We ran PET-MAD-S 1.6 (machine-learned potential) on CuPtSn8 in C222, No. 21 (remark: doubtful) and found that its E_mix (ref. PtSn4 and CuSn4, both Ccce) is 22.71 meV/atom.